First-principles data

hydroxylated α-Al₂O₃(0001) slab carrying 15.3 bridging OH groups per square nanometer of surface, C atom (in C4H10AlO; bonded to 2 H, C and Al) of the adsorbed product of the step O-AlEt2* + H2O2 → O-AlEt(OEt)* + H2O (earlier: AlEt3 monomer binds at O-H and loses Et as C2H6), coverage 0.73 per nm²
functional: r²SCAN on r²SCAN+rVV10 geometries
remark: the product may have lower forms
net Bader charge of the carbon atom in the ground state: -0.60 e
final-state partial charge on C from Bader analysis, including the charge of the core hole: -1.30 e
change in adsorbate Bader electron population from the ground state to the core-hole state (overestimates electron transfer): 0.10

4H-SiC, complex formed by Al incorporated on the Si sublattice and a native C interstitial, 4H polytype, charge +3, on the Si site with 4 C at 1.88 to 1.89 Å
functional: r²SCAN
QTAIM charge of a single C atom 1.0 Å away from the defect centre: -0.97 e
QTAIM charge of a single C atom 1.4 Å away from the defect centre: -1.13 e
QTAIM charge of a single C atom 2.0 Å away from the defect centre: -1.00 e
C Bader charge averaged over 2 atoms located 2.2 Å from the center of the defect: -2.78 e
Si Bader charge averaged over 2 atoms located 3.0 Å from the center of the defect: 2.73 e
QTAIM charge of a single C atom 3.0 Å away from the defect centre: -2.79 e